## W(110) (bare) versus SiOCH, represented by methylated amorphous SiO2 with 2.8 Si–CH3 and 1.4 OH per nm², initial uptake of tetrakis(dimethylamido)hafnium after the inhibitor aniline (100 Pa; a full layer wherever it stays), precursor partial pressure 10 Pa
transition-state theory on optB88-vdW//r²SCAN+rVV10 (no better than guessing on published processes) results
remark: r2SCAN+rVV10 missed its lab check on sticking probabilities; first steps on ideal surfaces, not a film's selectivity; one patch of a glass that a learned potential made; the slab may have a lower form; this approach missed its lab check on selectivity; uptake on SiOCH is rough; uptake on W(110) is rough
log10 of the uptake rate on W(110) over that on SiOCH (150 °C): -4.1
log10 of the uptake rate on W(110) over that on SiOCH (250 °C): -5.4
log10 of the uptake rate on W(110) over that on SiOCH (350 °C): -6.2